crystal & system & method & remark & result \\
\hline
α-quartz SiO2(0001) with 9.7 × 10¹⁴ F atoms/cm² & etch step (*O)SiF3 + HF(g) → *OH + SiF4(g) (HF breaking the last Si-O back bond; once the site has reacted with 1 HF), 1.44 nm² surface cell & RPBE//r2SCAN+rVV10 & r2SCAN+rVV10 missed its lab check on barriers & activation barrier (from the adsorbed state) 1.32 eV; transition-state energy (relative to the separated reactants) 1.31 eV; reverse barrier (from the adsorbed products) 1.84 eV \\
Si(100)-2×1 with the dangling bond of every dimer atom saturated by one H & etch step (*Si)SiBr3 → *SiBr + SiBr2(g) (SiBr2 leaving; once the site has reacted with 2 HBr), 1.18 nm² surface cell & r2SCAN+rVV10 & this method missed its lab check on barriers; the saddle may be that of another motion & activation barrier 1.48 eV; overall barrier (largest rise from any state to a later one, desorption included) 1.74 eV \\